{"compound": "PdNb2O3S3", "space_group": "Cm", "system": "neutral O vacancy (site 2 of 3), supercell size: 27 atoms, reference: pure elements", "method": "TPSS", "remark": "doubtful: it includes the strain energy of another functional's geometry", "energy of formation [eV]": 2.9}
{"compound": "ordered Ge0.9375Si0.0625", "space_group": "Pm", "system": "neutral Ge vacancy (site 2 of 15), in the germanium-rich limit, using a cell of 32 atoms", "method": "GGA-PBE", "energy of formation [eV]": 2.1}
{"compound": "BPS4", "space_group": "I222", "system": "neutral B vacancy, referenced to the elemental phases, 36 atoms per supercell, biaxial ε∥ = +2.4% in (001)", "method": "r²SCAN+D3(BJ)", "remark": "doubtful: it includes the strain energy of another functional's geometry", "energy of formation [eV]": 4.0}
{"compound": "shandite-type Co3In2S2", "system": "neutral antisite In on the Co sublattice, supercell size: 28 atoms, reference: pure elements", "method": "GGA-PBE", "remark": "doubtful: it includes the strain energy of another functional's geometry", "energy of formation [eV]": 2.3}